- Na at the Cu Σ3 (111)[11̄0] symmetric tilt GB (fcc), one solute atom per 0.66 nm²: DFT-r2SCAN (remark: not checked against measurements) free-surface segregation energy from a substitutional site in bulk Cu (negative if bound) (solute left where the cleavage finds it) -1.99 eV
- Cu(111)/Si-terminated 3C-SiC(111) coincidence interface containing V, one solute atom per 0.72 nm², matched at 13:9 surface cells, rotated by 13.9°, SiC strained by -1.4% and -1.4%: DFT-r2SCAN (remark: not checked against measurements; an idealized interface, with no sites tried inside the SiC; the conductor would break within itself first) free-surface segregation energy from a substitutional site in bulk Cu (negative if bound) (solute on the Cu fracture surface) -0.02 eV
- Mg at the Cu(111)/Al-terminated wurtzite AlN(0001) coincidence interface, one solute atom per 0.72 nm², matched at 13:9 surface cells, rotated by 13.9°, AlN strained by -2.2% and -2.2%: DFT-r2SCAN (remark: not checked against measurements; an idealized interface, with no sites tried inside the AlN; the conductor would break within itself first) free-surface segregation energy from a substitutional site in bulk Cu (negative if bound) (solute on the Cu fracture surface) -0.59 eV
- Mg solute atom at a CSL interface of Cu(111) and W(110), one solute atom per 1.11 nm², matched at 10:8 surface cells, rotated by 5.3°, W strained by -0.3% and -2.3%: DFT-r2SCAN (remark: not checked against measurements; an idealized interface, with no sites tried inside the W; the conductor would break within itself first) free-surface segregation energy from a substitutional site in bulk Cu (negative if bound) (solute on the W fracture surface) -0.55 eV